Simulation summary

crystal & space group & case & functional & remark & γ$_{surf}$ [J m-2] & observed \\
\hline
Pb$_{2}$Sn$_{2}$SeTe$_{3}$ (100) & No. 12 & 7.3 Å film & WC & doubtful: it includes the strain energy of another functional's geometry & 0.6 & - \\
Cs2TeI4 & I4/mmm & (101) surface, 19.3 Å film & r2SCAN+D3(BJ)-ATM & - & 0.1 & - \\
ScSeS (100) & No. 4 & 11.0 Å film & HSE06 & doubtful: it includes the strain energy of another functional's geometry & 0.5 & - \\
BaSn$_{2}$Ge$_{2}$ (100) & No. 139 & 4.9 Å film & HSE06 & doubtful: it includes the strain energy of another functional's geometry & 0.4 & - \\
CdSnWO6 & P42nm & (100) surface, 9.7 Å film & r2SCAN & - & 1.0 & - \\
Pd$_{3}$Au$_{2}$In$_{2}$Sn (11$\bar{2}$0) & No. 160 & 4.4 Å film & PET-OMAD-S (machine-learned potential) & - & 0.9 & - \\
Zr2ZnN & Cmcm & (001) surface, 8.8 Å film & HSE06 & doubtful: it includes the strain energy of another functional's geometry & 1.7 & - \\
WIrRh (010) & No. 11 & 10.8 Å film & MACE-MPA-0 (machine-learned potential) & - & 2.5 & - \\
PtPd$_{2}$Ge$_{4}$ (11$\bar{2}$0) & No. 166 & 9.8 Å film & HSE06 & doubtful: it includes the strain energy of another functional's geometry & 1.0 & - \\
ZrCuGe & Pnma & (001) surface, 14.6 Å film & LDA & doubtful: it includes the strain energy of another functional's geometry & 2.4 & - \\
BaTeI & Immm & (010) surface, 6.5 Å film & SevenNet-0 (machine-learned potential) & - & 0.1 & - \\
Nb2Ir2In & P4/mbm & (100) surface, 3.8 Å film & PBEsol & - & 2.2 & - \\
PdNiCuIn$_{2}$ (11$\bar{2}$0) & No. 156 & 8.6 Å film & PBEsol & - & 1.2 & - \\
InAl$_{2}$B$_{2}$As$_{5}$ (010) & No. 8 & 7.5 Å film & HISS & doubtful: it includes the strain energy of another functional's geometry & 0.7 & - \\
Sc$_{4}$GaAlN$_{2}$ (11$\bar{2}$0) & No. 187 & 4.8 Å film & HISS & doubtful: it includes the strain energy of another functional's geometry & 1.7 & - \\
CoPtNi$_{2}$ (100) & No. 119 & 3.6 Å film & MACE-MPA-0 (machine-learned potential) & - & 2.1 & - \\
La$_{3}$Rh$_{4}$Ga$_{2}$ (010) & No. 12 & 4.2 Å film & PET-OMat-S (machine-learned potential) & - & 1.0 & - \\
CaCO$_{3}$-IIIb (010) & - & 12.1 Å film & HISS & doubtful: it includes the strain energy of another functional's geometry & 0.5 & CaCO3 (R-3c): surface energy 0.23 J/m² (experimental) \\
InPd$_{4}$Sb$_{3}$ (010) & No. 44 & 11.2 Å film & r2SCAN+SOC & doubtful: it includes the strain energy of another functional's geometry & 1.1 & - \\
Sc$_{4}$Rh$_{2}$AuCu (10$\bar{1}$0) & No. 166 & 6.6 Å film & SOGGA & doubtful: it includes the strain energy of another functional's geometry & 1.7 & - \\
RbTlS (11$\bar{2}$0) & No. 156 & 10.7 Å film & PBEsol & - & 0.3 & - \\
TaAu$_{2}$Cu (110) & No. 99 & 10.1 Å film & EAM (force field) & - & 1.4 & - \\
Zr$_{4}$TiN$_{5}$ (110) & No. 87 & 20.1 Å film & MACE-MPA-0 (machine-learned potential) & - & 2.1 & - \\
Co2PtNi8 & C2/m & (100) surface, 12.3 Å film & EAM (force field) & - & 2.2 & - \\